First-principles data

HfMoN₂ [C2/m, no. 12] was studied in SevenNet-l3i5 (machine-learned potential) (remark: without LO-TO splitting), where its highest Γ-point phonon frequency equals 539 cm⁻¹.
Within DFT (PBEsol), TiSi₂O₆ [C2, no. 5] is found to have a theoretical band-gap energy of 4.4 eV.
Within DFT-LDA, Hf₄PtSi₃ [Pm, no. 6] is found to have a near-Fermi-level density of states (DOS, window half-width ≈ 0.2 eV) of 0.589 states/eV per atom.
Nb2W3 [C2/m] was studied in PBE+SOC, where its near-Fermi-level density of states (DOS, window half-width ≈ 0.2 eV) equals 0.495 states/eV per atom.
Within r2SCAN meta-GGA, MoSeTe [Pm, no. 6] (remark: doubtful: it includes the strain energy of another functional's geometry) is found to have a ΔH_f of -0.5 eV/atom.
NaYAsBr [R3m, no. 160] (at 2 GPa) was studied in PET-OMAD-S (machine-learned potential), where its average volume per atom equals 25 Å³/atom.
Co3NiSi8 [Cmmm] (-1% uniaxial strain along [100]) was studied in GFN1-xTB (tight binding), where its average volume per atom equals 14 Å³/atom.
Within DFT (PBE), Cu2S [Fm-3m] is found to have a ΔH_f of -0.1 eV/atom. As measured, Cu2S (phase not stated) has a formation enthalpy of -79.5 kJ/mol.